Computed values

Task: estimate the DFT (LDA) result for InCu3S3 (space group R-3) (remark: doubtful: it includes the strain energy of another functional's geometry).
Answer: formation energy from the elements -0.37 eV atom⁻¹

Task: estimate the DFT-PBE result for Zn4S2SeTe (space group #160).
Answer: formation energy from the elements -0.64 eV atom⁻¹

Task: estimate the DFT-PBE result for Mo2TiCrN4 (space group P2/m).
Answer: formation energy from the elements -0.60 eV atom⁻¹

Q: What does PET-OMAD-S (machine-learned potential) give for Ga2B2N3P (space group #25) (remark: doubtful: it includes the strain energy of another functional's geometry)?
A: The formation energy from the elements is -0.33 eV atom⁻¹.

Task: estimate the SCAN result for LiAgSnSb2 (space group #115) (remark: doubtful: it includes the strain energy of another functional's geometry).
Answer: formation energy from the elements -0.16 eV atom⁻¹

Task: estimate the MACE-MPA-0+D3(BJ) (machine-learned potential) result for KTiHf2O6 (space group Amm2).
Answer: formation energy from the elements -3.14 eV atom⁻¹

Q: What does DFT-PBE give for InB5P6 (space group #8)?
A: The formation energy from the elements is -0.13 eV atom⁻¹.

Q: What does DFT-PBEsol give for Sr2ZrSnO6 (space group #225)?
A: The formation energy from the elements is -2.83 eV atom⁻¹.

Q: What does PET-OMat-S+D3(BJ) (machine-learned potential) give for PTaBr8 (space group #10)?
A: The formation energy from the elements is -0.83 eV atom⁻¹.

Task: estimate the PET-OMat-S (machine-learned potential) result for L10 NiFe (space group #123).
Answer: formation energy from the elements -0.06 eV atom⁻¹

Task: estimate the SevenNet-0 (machine-learned potential) result for BaAg2Se2 (space group #164).
Answer: formation energy from the elements -0.91 eV atom⁻¹

Q: What does DFT-r2SCAN give for Pb3Sc2O5F2 (space group #139) (remark: doubtful: it includes the strain energy of another functional's geometry)?
A: The formation energy from the elements is -2.60 eV atom⁻¹.

Task: estimate the DFT (LDA) result for YScAl4N6 (space group Cm) (remark: doubtful: it includes the strain energy of another functional's geometry).
Answer: formation energy from the elements -1.73 eV atom⁻¹

Task: estimate the DFT-PBE result for BaSrHf2O6 (space group #225).
Answer: formation energy from the elements -3.37 eV atom⁻¹

Task: estimate the PBE+U result for Ag2FeF5 (space group #141).
Answer: formation energy from the elements -1.85 eV atom⁻¹

Q: What does DFT-PBE give for Rb8GaNbO8 (space group #12)?
A: The formation energy from the elements is -1.43 eV atom⁻¹.

Task: estimate the DFT-PBE result for Pb2SnHf3O9 (space group P-3m1) (remark: doubtful: it includes the strain energy of another functional's geometry).
Answer: formation energy from the elements -2.61 eV atom⁻¹

Task: estimate the DFT-PBE result for Ba3ZnP2Te (space group #123).
Answer: formation energy from the elements -1.12 eV atom⁻¹

Task: estimate the DFT-r2SCAN result for Co2TiRuSi8 (space group #25).
Answer: formation energy from the elements -0.33 eV atom⁻¹

Q: What does DFT-r2SCAN give for TiWC (space group #156)?
A: The formation energy from the elements is -0.55 eV atom⁻¹.

Task: estimate the MACE-MPA-0 (machine-learned potential) result for SrPbHf2O6 (space group Pmm2).
Answer: formation energy from the elements -3.13 eV atom⁻¹

Q: What does MACE-MPA-0+D3(BJ) (machine-learned potential) give for SnSi2O6 (space group C222)?
A: The formation energy from the elements is -2.47 eV atom⁻¹.

Task: estimate the DFT-r2SCAN result for Na4Mn4PAs3 (space group #99) (remark: doubtful: it includes the strain energy of another functional's geometry).
Answer: formation energy from the elements -0.67 eV atom⁻¹

Task: estimate the PBE+D3(BJ) result for Ca4AsI5 (space group I4/mmm).
Answer: formation energy from the elements -1.69 eV atom⁻¹